r²SCAN gives interstitial N at the coincidence interface of Al3Sc(111) with N-terminated wurtzite AlN(000-1) (one solute atom per 1.16 nm², matched at 4:13 surface cells, rotated by 13.9°, AlN strained by 3.2% and 3.2%) (remark: not checked against measurements; an idealized interface, with no sites tried inside the AlN) an E_seg,min (bulk interstitial reference in Al₃Sc, negative = bound) of -1.56 eV.